First-principles data

- Rh3 Te2 in Cmcm: r2SCAN per cent change in a-axis length for a unit-cell volume change of 1 per cent 0.43, Δb/b (%) per 1% ΔV/V 0.40, percent change in lattice parameter c per 1% change in volume 0.16
- Fe4 Si7 Zr4 in I4/mmm: r2SCAN per cent change in a-axis length for a unit-cell volume change of 1 per cent 0.32, percent change in lattice parameter c per 1% change in volume 0.37
- Se2 Te1 in R3̄m: r2SCAN+rVV10 per cent change in a-axis length for a unit-cell volume change of 1 per cent 0.16, percent change in lattice parameter c per 1% change in volume 0.69
- BiB2O4F in P32: r2SCAN per cent change in a-axis length for a unit-cell volume change of 1 per cent 0.40, percent change in lattice parameter c per 1% change in volume 0.19
- Na₂Mn(SO₄)₂·2H₂O in P2₁/c: r2SCAN+U per cent change in a-axis length for a unit-cell volume change of 1 per cent 0.27, Δb/b (%) per 1% ΔV/V 0.42, percent change in lattice parameter c per 1% change in volume 0.28
- ordered Ba₀.₈Sr₀.₂O in I4/m: r2SCAN per cent change in a-axis length for a unit-cell volume change of 1 per cent 0.33, percent change in lattice parameter c per 1% change in volume 0.34
- hexagonal WSi2 in P6222: r2SCAN per cent change in a-axis length for a unit-cell volume change of 1 per cent 0.35, percent change in lattice parameter c per 1% change in volume 0.29
- O1 Zn2 Zr4 in C2/m: r2SCAN per cent change in a-axis length for a unit-cell volume change of 1 per cent 0.35, Δb/b (%) per 1% ΔV/V 0.30, percent change in lattice parameter c per 1% change in volume 0.35